Simulation summary

HSE06 on r2SCAN geometries predicts that an O atom (bonded to 2 In, 1 Ga and 1 Zn; 3.71 Å from the defect) at interstitial H (charge +1; as a hydroxyl; nearest metals In at 2.6 Å, In at 2.6 Å, In at 2.9 Å, Ga at 3.1 Å and In at 3.1 Å) in low-density amorphous InGaZnO4 (5.24 g/cm³) (remark: such values missed their lab check; a learned potential made the glass) has a ¹⁷O quadrupolar coupling constant C_Q of -2.05 MHz.

r2SCAN meta-GGA gives an O atom (bonded to 2 Ga; to 1 In and 2 Ga without the defect; 3.38 Å from the defect) at interstitial H (charge -1; as a hydroxyl; nearest metals In at 2.6 Å, In at 2.8 Å, In at 2.9 Å, Ga at 3.0 Å and In at 3.1 Å) in non-crystalline In–Ga–Zn oxide with [In]:[Ga]:[Zn] = 2:2:1 (remark: such values missed their lab check; a learned potential made the glass; the structure isn't a minimum in HSE06; metals trap two of the electrons, and in HSE06 such forms are almost never as stable as charge +1; includes a lasting rearrangement of the glass) a ¹⁷O quadrupolar coupling constant C_Q of -4.37 MHz and a η (EFG) of 0.79.

r2SCAN meta-GGA predicts that an O atom (bonded to 3 Ga at 1.82 to 1.98 Å) in amorphous GaZnO_x (Ga/Zn = 5/1) (defect-free quenched configuration #1) (remark: such values missed their lab check; a learned potential made the glass) has a ¹⁷O quadrupolar coupling constant C_Q of 4.85 MHz and a η (EFG) of 0.25.

r2SCAN meta-GGA gives an O atom (bonded to 2 Ga at 1.76 to 1.80 Å) in non-crystalline In–Ga–Zn oxide with [In]:[Ga]:[Zn] = 1:3:6 (defect-free quenched configuration #1) (remark: such values missed their lab check; a learned potential made the glass; the sign means little, as η is near 1) a ¹⁷O quadrupolar coupling constant C_Q of -5.08 MHz and a η (EFG) of 0.92.